First-principles data

BiSb3Se3STe2, freestanding sheet by HSEsol (remark: doubtful) → electron affinity 4.95 eV
MoPBr, freestanding sheet by GGA-PBEsol (remark: doubtful) → electron affinity 3.30 eV